First-principles data

- indium gallium arsenide (InGa₃As₄) (space group No. 215), -2.4% (001) biaxial strain: PBE+D3 (remark: doubtful: it includes the strain energy of another functional's geometry) E(ε) − E(0) 15.71 meV atom⁻¹
- B1 aluminum nitride, under +1.2% shear between [001] and [110]: PBEsol E(ε) − E(0) 1.155 meV atom⁻¹, τ 3.731 GPa
- TiPtSiGe (space group No. 31), +3% uniaxial strain parallel to [100]: PET-OMat-S (machine-learned potential) E(ε) − E(0) 2.956 meV atom⁻¹, uniaxial stress (tension positive) 2.083 GPa
- WMoO6 (space group P4/n), +1.2% biaxial strain in the (001) plane: PBEsol E(ε) − E(0) 1.328 meV atom⁻¹, average of the two in-plane principal stresses (tension taken as positive) 1.507 GPa
- indium antimonide, -0.8% uniaxial strain parallel to [111]: PBEsol E(ε) − E(0) 0.395 meV atom⁻¹, uniaxial stress (tension positive) -0.493 GPa
- Pb₃SiS₈ (space group No. 166), -0.8% (0001) biaxial strain: PBEsol (remark: doubtful: it includes the strain energy of another functional's geometry) E(ε) − E(0) 2.579 meV atom⁻¹
- HfO2 (space group P42/nmc), -3.6% biaxial strain in the (100) plane: revPBE E(ε) − E(0) 27.77 meV atom⁻¹, average of the two in-plane principal stresses (tension taken as positive) -11.38 GPa
- ScGa2AlO6 (space group Cm), -1.5% biaxial strain in the (100) plane: MACE-MPA-0 (machine-learned potential) E(ε) − E(0) 3.403 meV atom⁻¹, average of the two in-plane principal stresses (tension taken as positive) -3.417 GPa